Computed values

HSE06 run on orthorhombic K₂SiN₂ (Ibam) finished: calculated E_g = 3.22 eV
r2SCAN+U run on MgO finished: modulus of elasticity in shear = 135 GPa, E = 319 GPa [lab value: shear modulus = 132 GPa (298 K), Young's modulus = 332 GPa (298 K, Irtran 5)]
r2SCAN+rVV10 run on pyrite-type SiN₂ finished: enthalpy of formation = -0.73 eV per atom
r2SCAN run on BiNiO3 (P21/c) (remark: the magnetic order is undecided) finished: net spin moment = 0.20 μB/atom
r2SCAN run on MgCo2O4 (Fd-3m), (210) surface, no spin (remark: may be polar) finished: E_surf = 2.39 J/m^2
r2SCAN run on monoclinic Sc₅RbS₈ (C2/m) finished: enthalpy of formation = -2.16 eV per atom
diffusion Monte Carlo on cohesion (with LDA's fixed nodes, against r2SCAN+rVV10) run on hexagonal AlCa₃Na₃As₄ (P6₃mc) finished: DMC correction to the cohesive energy = -0.22 eV per atom
r2SCAN run on YPt2Si (Pnma), (110) surface finished: vacuum work function = 4.09 eV
r2SCAN run on cubic CrIn₃O₆ (Ia3̄) finished: enthalpy of formation = -1.96 eV per atom
r2SCAN+rVV10 run on CsMgBr3 (P63/mmc) finished: mean atomic volume = 31.8 Å³/atom
r2SCAN+rVV10 run on trigonal Cr₃SeI₄Cl₃ (P3m1) finished: maximum magnetic moment on an individual atom = 2.86 μ_B, spontaneous magnetization = 0.34 T, ferromagnetic stabilization energy relative to the lowest competing magnetic order = 2 meV per magnetic atom
r2SCAN run on (100) A15 Mo₃Ge surface finished: E_surf = 2.48 J/m^2